Calculated properties

formula  symmetry  method  result
NaInCl₂  #8  G₀W₀@r²SCAN (with r²SCAN's spin-orbit coupling added)  calculated smallest direct gap from G0W0 with spin-orbit coupling 4.27 eV; smallest vertical gap minus band gap by single-shot GW including spin-orbit effects 0.24 eV
Li2Cd3GeTe3Se2S  P1  G₀W₀@r²SCAN (with r²SCAN's spin-orbit coupling added)  calculated smallest direct gap from G0W0 with spin-orbit coupling 1.97 eV
BaIn₂P₂  #194  G₀W₀@r²SCAN (with r²SCAN's spin-orbit coupling added)  calculated smallest direct gap from G0W0 with spin-orbit coupling 0.84 eV; smallest vertical gap minus band gap by single-shot GW including spin-orbit effects 0.00 eV
ordered Mg₀.₅Zn₀.₅Se  #115  G₀W₀@r²SCAN (with r²SCAN's spin-orbit coupling added)  calculated smallest direct gap from G0W0 with spin-orbit coupling 3.46 eV; smallest vertical gap minus band gap by single-shot GW including spin-orbit effects 0.00 eV
Si₂B₃O₆N  #155  G₀W₀@r²SCAN  calculated smallest direct gap from G0W0 with spin-orbit coupling 8.60 eV; smallest vertical gap minus band gap by single-shot GW including spin-orbit effects 0.55 eV
TiF2  P63/mmc  G₀W₀@r²SCAN  calculated smallest direct gap from G0W0 with spin-orbit coupling 2.19 eV; smallest vertical gap minus band gap by single-shot GW including spin-orbit effects 0.05 eV
orthorhombic BiNbO₄  -  G₀W₀@r²SCAN (with r²SCAN's spin-orbit coupling added)  calculated smallest direct gap from G0W0 with spin-orbit coupling 4.52 eV; smallest vertical gap minus band gap by single-shot GW including spin-orbit effects 0.05 eV
1T-HfS2  P-3m1  G₀W₀@r²SCAN (with r²SCAN's spin-orbit coupling added)  calculated smallest direct gap from G0W0 with spin-orbit coupling 3.06 eV; smallest vertical gap minus band gap by single-shot GW including spin-orbit effects 0.85 eV
Na2SeO4  Cmcm  G₀W₀@r²SCAN (with r²SCAN's spin-orbit coupling added)  calculated smallest direct gap from G0W0 with spin-orbit coupling 7.61 eV; smallest vertical gap minus band gap by single-shot GW including spin-orbit effects 0.15 eV
BaSb₂O₆  #162  G₀W₀@r²SCAN (with r²SCAN's spin-orbit coupling added)  calculated smallest direct gap from G0W0 with spin-orbit coupling 5.76 eV; smallest vertical gap minus band gap by single-shot GW including spin-orbit effects 0.11 eV
NaSr₂SbO  #123  G₀W₀@r²SCAN (with r²SCAN's spin-orbit coupling added)  calculated smallest direct gap from G0W0 with spin-orbit coupling 1.42 eV; smallest vertical gap minus band gap by single-shot GW including spin-orbit effects 0.00 eV
NaBi₄Mg₂O₄F₉  #36  G₀W₀@r²SCAN (with r²SCAN's spin-orbit coupling added)  calculated smallest direct gap from G0W0 with spin-orbit coupling 4.77 eV; smallest vertical gap minus band gap by single-shot GW including spin-orbit effects 0.01 eV